{"compound": "rhombohedral MgHfF6", "space_group": "R-3", "method": "r²SCAN", "ρ [g/cm3]": 4.40, "E_compound − E_competing phases [meV atom⁻¹]": -11, "cohesive energy [eV atom⁻¹]": 5.66}
{"compound": "cubic LuMgCo4", "space_group": "F-43m", "method": "r²SCAN", "ρ [g/cm3]": 8.61, "cohesive energy [eV atom⁻¹]": 4.28, "DOS at E_F [per eV per atom]": 1.02}
{"compound": "hexagonal YbYGa4", "space_group": "P6/mmm", "method": "r²SCAN", "ρ [g/cm3]": 7.08, "E_compound − E_competing phases [meV atom⁻¹]": 25, "cohesive energy [eV atom⁻¹]": 3.61, "DOS at E_F [per eV per atom]": 0.84}
{"compound": "trigonal Ca2SnBr6", "space_group": "P-3m1", "method": "r2SCAN+rVV10", "ρ [g/cm3]": 3.83, "E_compound − E_competing phases [meV atom⁻¹]": 15, "cohesive energy [eV atom⁻¹]": 3.66}
{"compound": "tetragonal Mn3RhPt4", "space_group": "I4/mmm", "method": "r²SCAN", "ρ [g/cm3]": 14.87, "E_compound − E_competing phases [meV atom⁻¹]": 22, "cohesive energy [eV atom⁻¹]": 5.32, "DOS at E_F [per eV per atom]": 0.52}
{"compound": "Ba2Fe2OSe2F2", "space_group": "I4/mmm", "method": "r²SCAN", "ρ [g/cm3]": 5.78}
{"compound": "tetragonal AuPSe4", "space_group": "P42/mcm", "method": "r2SCAN+rVV10", "ρ [g/cm3]": 4.63, "E_compound − E_competing phases [meV atom⁻¹]": 50, "cohesive energy [eV atom⁻¹]": 3.05}
{"compound": "cubic TbFeH3", "space_group": "Pm-3m", "system": "spin-unpolarized", "method": "GGA-PBE", "ρ [g/cm3]": 8.33, "DOS at E_F [per eV per atom]": 0.49}